First-principles data

- Si2W [I4/mmm], free-standing 1.14 nm thick (110) film, 5 monolayers, 300 K, transport along [1-1-1]: RPBE on rescaled r²SCAN geometries (remark: not checked against measurements) ballistic Landauer conductance per unit width at μ − E_F = -0.2 eV 8.26 G₀/nm, ballistic Landauer conductance per unit width at μ − E_F = -0.1 eV 8.02 G₀/nm, ballistic Landauer conductance per unit width at μ − E_F = +0.1 eV 6.42 G₀/nm, ballistic Landauer conductance per unit width at μ − E_F = +0.2 eV 6.86 G₀/nm
- reaction Ir(acac)3(g) + Al(CH3CH(CH2)CH3)3(g) → IrAl(s) + 9/2 CH2CCHCCH(g) + 3/2 CO2(g) + 3 CO(g) + 15 H2(g), acac: acetylacetonate: ωB97M-V with measured sublimation enthalpies and rev-vdW-DF2's formation energy of the solid (remark: this method missed its lab check) ΔH_r at 298 K 23.56 eV
- elementary step Al(CH3)3I* + * → Al(CH3)3* + I* on Cu(111): optB88-vdW//rev-vdW-DF2 (remark: this method puts whole depositions too far uphill; an adsorbate has partly split) ΔE_rxn (species adsorbed separately) -0.22 eV
- CH3CH2CHCH2 adsorbed on the Ru(10-11) surface: RPBE//rev-vdW-DF2 (remark: the same calculation in rev-vdW-DF2 missed its lab check) surface binding energy of the adsorbate, E_b (negative if bound) -0.47 eV, E_form using CH4 gas and H2 gas as references 3.36 eV
- Ni3Si [Pm-3m], fluorine interstitial migration, highest-energy TS for 3D migration, F coordination: 4 Ni + 2 Si: DFT-r2SCAN Bader charge on F -0.80 e, V_Bader(F) 7.8 Å3
- one Ta atom on a free-standing pristine HfS2 monolayer with the octahedral 1T structure, adsorbed state, 48-atom supercell of the sheet: r²SCAN+rVV10 HOMO energy relative to the vacuum level on the atom's side -5.28 eV, LUMO energy relative to the vacuum level on the atom's side -4.96 eV
- diamond(111), with one H on each top C atom, band of the bend of CH bonded to three C (mixed with the motion of the slab's own bonds; 8 modes per cell) at the reacting site after the step C-H* + MoO2Cl2 → C-MoO2Cl* + HCl, 0.9 nm² cell: rev-vdW-DF2 (remark: the product may have lower forms) mean harmonic wavenumber weighted by IR intensity 1259 cm-1
- wurtzite AlN with In on 25% of the cation sites, with the dopants filling whole columns along c, stress-free, Al36In12N48 cell: DFT-r2SCAN (remark: the same calculation in r2SCAN+rVV10 missed its lab check) k_t² 5.5 %
- La-doped polar orthorhombic Hf0.5Zr0.5O2 (Pca2₁) with La on 6.25% of cation sites and charge-compensating vacancies on 1.56% of O sites, (001) film, +1% epitaxial strain, one Hf15Zr15La2O63 SQS supercell: r²SCAN+rVV10 average Bader charge of La 2.14 e, average Bader charge of Hf 2.73 e, average Bader charge of Zr 2.68 e, average Bader charge of O -1.36 e
- gaseous ZrCl2(NH2)2⁺, doublet, cation of: diamidodichlorozirconium: ωB97X-D3(BJ) charge on the Zr atom from Hirshfeld population analysis (HPA) 0.85 e, Hirshfeld charge on each Cl atom -0.10 e, minimum q_Hirshfeld among the NH₂ ligands 0.16 e, highest Hirshfeld charge on an NH2 ligand 0.18 e, unpaired spin population on zirconium from Hirshfeld analysis -0.07, spin population (Hirshfeld) of each chlorine atom 0.00
- gas-phase dissociation Hf(vinyl)Cl3 → HfCl3 + C2H3: CCSD(T)//ωB97X-D3(BJ) (remark: not checked against measurements) energy required to break the bond at T = 0 K 3.71 eV
- Al(MeCp)(CH3) adsorbed on Al/Sc-terminated Al3Sc(111): rev-vdW-DF2 (remark: this method missed its lab check) E_form (ref. Al(s), CH4(g), H2(g)) 5.78 eV
- OH-terminated α-Al2O3(0001) with a bridging OH density of 15.3 nm⁻², ordered monolayer of the silanetriol C8H20O3Si (O-H* + R-Si(OH)3 → O-Si(OH)2R* + H2O, R = octyl), 5.11 × 10¹⁴ molecules/cm², 1 per cell: optB88-vdW on rev-vdW-DF2 geometries (remark: this kind of calculation missed its lab check; such changes were mostly too negative; the silanes aren't cross-linked) coating-induced work function change Δφ from the vacuum level shift under flat-band conditions 0.98 eV
- bare rutile SnO2(110) slab, etch step CH3Cl(g) → CH3 (on 1 O) + Cl (on 1 Sn) (CH3Cl breaking its C-Cl bond), periodic slab with a lateral area of 1.29 nm²: r²SCAN+rVV10 (remark: sensitive to the slab's thickness; charges from the smooth valence density) total Bader charge Q of the gas-derived atoms in the TS structure 0.01 e, overall Bader (AIM) charge on the atoms of gas-phase origin with the products adsorbed on the surface 0.02 e
- CH3N(CH3)CH2CHN(CH3)CH3 adsorbed on Al/Ni-terminated NiAl(110): rev-vdW-DF2 (remark: this method missed its lab check) ΔE_form with CH4, NH3 and H2 gases as the energy reference 4.85 eV
- the reaction CH2CHC* → CHCHC* + H* on Co/Si-terminated CoSi(100): r²SCAN+rVV10//rev-vdW-DF2 (remark: not checked against measurements; the slab's lower magnetic state isn't used) ΔE_rxn (species adsorbed separately) 0.23 eV
- amorphous Ta2O5 with 4.7 OH per nm², reaction O-HfCl3* + H2O → O-HfCl2(OH)* + HCl (co-reactant's ligand exchange; following O-H* + HfCl4 → O-HfCl3* + HCl; the grafted Hf is bonded to two O and one OH of the surface), 1.27 nm² cell: HSE06-D3(BJ)//r²SCAN+rVV10 (remark: r2SCAN+rVV10 missed its lab check on barriers; a lower path may exist; one patch of a glass that a learned potential made; other bonds change too; the barrier may be largely the molecule's release from another site) E_a (relative to the adsorbed state) 0.81 eV, relative energy of the transition state (zero = separated reactants) -0.07 eV, reverse activation barrier with an intermediate as starting state 0.65 eV, overall reaction barrier, maximum energy rise from any state to a subsequent state, including product desorption 1.31 eV
- a free-standing (010) film of 6 cation layers cut from polar orthorhombic (Pca21) HfO2, polar axis c, with 2 × (O replaced by NH) on each face per 26 Å² cell: r²SCAN on r²SCAN+rVV10 geometries (remark: not checked against measurements) γ_surf (mean of both faces, relative to the crystal and free NH3 and H2O at 0 K) 3.24 J m⁻², total energy referenced to the monoclinic (P21/c) bulk crystal and isolated NH3 and H2O at T = 0 K 949.5 meV per cation, E_rel of the parent crystal (reference: bulk monoclinic P21/c) 61.7 meV per cation, ΔE_rxn of the bare slab with NH3, evolving H2O, per O exchanged for NH (negative if exothermic) 0.955 eV
- the aqueous cleavage of the Ga-N bond of [Ga(OH)3-NH2]⁻ (a cluster model of GaN in an alkali) by F⁻, 3 further explicit waters, etchant at 1 mol/L, a path on which the metal first binds the new group: DLPNO-CCSD(T)/CBS//B3LYP-D4 plus ωB97M-V/SMD solvation (remark: this method missed its lab check; the change with temperature is unreliable; continuum solvation is poor at so high a charge; the metal has fewer neighbors than in many solids, so may react far more easily than its film; the metal may hold too few waters; ωB97M-V's barriers on metals are below measured ones) log10 of the reaction rate per bond in 1/s from the Eyring equation at 80 °C with 1 M etchant 2.3
- gas-phase EI fragmentation SiF2ClI + e⁻ → [SiF2Cl]⁺ + I + 2e⁻: PBE0-D3(BJ)//ωB97X-D3(BJ) (remark: not checked against measurements) thermochemical threshold at 0 K 11.92 eV
- the reaction HCOOH* → COOH* + H* on Rh(111) precovered with 6.0 Cl per nm², 1.01 nm² cell: RPBE//rev-vdW-DF2 (remark: the reactant is unbound in this method, so this means little) E_a from the adsorbed reactant 0.68 eV
- Pb-doped polar orthorhombic HfO2 (Pca2₁) with Pb on 9.38% of cation sites and charge-compensating vacancies on 4.69% of O sites, fully relaxed, one Hf29Pb3O61 special quasirandom structure (SQS), single-domain, x_1 along the long axis and x_3 along P, with P referenced to fluorite: DFT-HSE06 (remark: not checked against measurements) elastic constant C44 81 GPa, elastic constant C55 62 GPa, elastic constant C66 91 GPa
- methylated a-SiO2 representing SiOCH, with surface densities of 2.8 nm⁻² for Si-CH3 and 1.4 nm⁻² for OH, reaction O-[C4H12NSi]* + Ru(EtCp)(dmpd) → O-Ru(EtCp)* + [C4H12NSi]dmpd (Ru(EtCp)(dmpd) = (2,4-dimethylpentadienyl)(ethylcyclopentadienyl)ruthenium) at a full inhibitor layer of bis(dimethylamino)dimethylsilane (bound by SiMe2(NMe2)2 + H* → SiC4H12N* + C2H7N; 0.7 per nm²), lateral cell area: 1.45 nm²: r²SCAN+rVV10 (remark: one patch of a glass that a learned potential made; the slab may have a lower form) transition-state Si–C distance (reacting atoms) 2.36 Å, transition-state Ru–O distance (reacting atoms) 3.17 Å, transition-state Si–O distance (reacting atoms) 1.84 Å, d(Ru–C)_TS, shortest of 5 reacting pairs 2.15 Å, longest reacting Ru–C distance at the TS (of 5) 3.53 Å
- silicon (100)-(2×1) with a single hydrogen on each dimer atom, etch step (*O)2(*SiH)SiH + F2(g) → (*O)2SiHF + *SiHF (F2 breaking the Si-Si dimer bond; O inserted in two of its back bonds), lateral cell area of 1.18 nm²: rev-vdW-DF2//r²SCAN+rVV10 (remark: not checked against measurements) ΔE from the separated reactants to the product -8.30 eV, best-site reaction energy, ΔE_r, with the separated reactants as the zero of energy -8.36 eV
- cubic Laves phase CaPd2, after r2SCAN structural relaxation: DFT-PBEsol product of bulk resistivity and electron mean free path, ρ₀λ, for constant mean free path 13.8 ×10⁻¹⁶ Ω m²
- MoO2Cl2* → MoO2Cl* + Cl* on Si-terminated tetragonal MoSi2(112) with 8.1 Cl/nm² preadsorbed, simulation cell of 1.24 nm² in the surface plane: optB88-vdW//rev-vdW-DF2 (remark: the same calculation in rev-vdW-DF2 missed its lab check on clean surfaces' barriers; the surface itself rearranges; the layer rearranges into a higher form than its reference, and a lower one may exist; it may split as it lands; the layer has a lower arrangement that the search missed; may include a further rebuilding of the surface; no saddle was found on the path) barrier along the proposed path, relative to the adsorbed reactant 0.41 eV
- amorphous MoO3 with 4.1 OH per nm² (a model of molybdenum's native oxide), reaction MoCl5 → MoCl4* + Cl* at a full inhibitor layer of aniline (bound by aniline + OH* → C6H6N* + H2O; 2.7 per nm²), 1.46 nm² cell, gas at 10 Pa: transition-state theory on rev-vdW-DF2//r²SCAN+rVV10 (remark: not checked against measurements; a structure isn't fully relaxed; from a constrained structure, not a true saddle; one patch of a glass that a learned potential made; with estimated vibrations) log10 of the forward rate constant from the adsorbed state (s⁻¹) at 400 °C 10.3
- SiO2 film on a relaxed Si0.25Ge0.75(001) substrate, Si atom (bonded to 1 O at 1.66 Å, 2 Ge at 2.41 to 2.43 Å and 1 Si at 2.44 Å; 0.7 Å into the Si0.25Ge0.75 from the interface) in a stack: r²SCAN ΔSCF on HSE06 geometries (remark: atoms' shifts narrowly missed their lab check; one small model of the interface; the alloy is an ordered stand-in; the frozen core made Si's shifts 12% too large in test molecules) Si 2p XPS peak shift toward higher binding energy from the average position inside the Si0.25Ge0.75 0.90 eV
- (553) Al surface [Fm-3m], miscut from (111), without reconstruction: RPBE on rescaled PBEsol geometries (remark: not checked against measurements) γ_surf 0.84 J m⁻²; vs experimental value: Al (Fm-3m): mean surface energy = 1.08 J/m² (solid at melting point)
- pristine iridium (111) substrate, N atom (bonded to 3 C, and to Ir of the surface) of intact adsorbed NMe3, surface concentration Γ = 0.98 nm⁻²: r²SCAN on r²SCAN+rVV10 geometries ground-state q_Bader(N) -1.05 e, Bader atomic charge q(N) in the core-hole final state, hole charge counted -1.10 e, screening electrons gained by the adsorbate with the core hole (Bader count, which overstates charge transfer) 0.44
- monoclinic HfO2, space group P21/c, with Ba on 3.12% and Nb on 6.25% of cation sites, zero stress, one Hf29Nb2BaO64 special quasirandom structure (SQS): r²SCAN+rVV10 average Bader charge of Nb 2.88 e, average Bader charge of Hf 2.72 e, average Bader charge of Ba 1.53 e, average Bader charge of O -1.35 e
- silicon-doped SnO2 (P42/mnm) with [Si_Sn] = 8.6×10²⁰ cm⁻³ (3.12% of that sublattice), regularly spaced neutral dopants, constrained to the pristine r2SCAN cell, no SO coupling: TASK on r²SCAN geometries (remark: not checked against measurements) host-band free-carrier density normalised to the dopant density 0.00